Calculated properties

crystal  space group  system  functional  remark  result
YTi2InC  P4/mmm  -  DFT-HSE06  -  cell volume per atom 17.6 Å^3/atom
YZrTaO6  P4_2nm  -  DFT-PBEsol  -  mh* (harmonic average over directions) 2.296 m₀; Voigt–Reuss–Hill shear modulus 86.21 GPa; isotropic Young's modulus in the Voigt–Reuss–Hill (VRH) scheme 226.1 GPa; c11 246.6 GPa; c12 176.7 GPa
NaLaHfO4  P4/nmm  on the lattice of NaLaTiO4  DD-r2SCANH  -  calculated minimum direct band gap 5.957 eV
Na2MgSnBr6  R3  -  MACE-MPA-0 (machine-learned potential)  -  cell volume per atom 31.0 Å^3/atom
RaMgAsH  P3m1  -  DFT-HSE06  -  CBM effective mass 0.30 m₀
BaSrLaCa3  I4/mmm  -  AM05  doubtful: it includes the strain energy of another functional's geometry  mixing energy relative to BaSr2Ca3 and BaLa2Ca3 in the P4/mmm structure 26.64 meV per atom
ordered AlAs0.5Sb0.5  P-4m2  +1.2% biaxial strain parallel to (001)  SCAN+rVV10  -  cell volume per atom 26.2 Å^3/atom
Ti2PtPdGa2  P-6m2  at 12 GPa  DFT (LDA)  -  near-Fermi-level density of states (DOS, window half-width ≈ 0.2 eV) 0.567 states/eV per atom
TaNbRu3Co3  P4mm  -  SevenNet-0 (machine-learned potential)  -  lowest zone-center optical phonon frequency (negative if imaginary) 76.98 cm-1
Cu2MgCl4  P-42m  -  DFT-PBEsol  without LO-TO splitting  ω_max(Γ) 345 cm-1
Zr2WNi  P4/mmm  -  DFT-r2SCAN  -  near-Fermi-level density of states (DOS, window half-width ≈ 0.2 eV) 0.823 states/eV per atom; ⟨vF⟩ 3.871 10⁵ m/s
Fe5Ga  Cmmm  +1.6% biaxial strain parallel to (001)  DFT-r2SCAN  -  cell volume per atom 12.2 Å^3/atom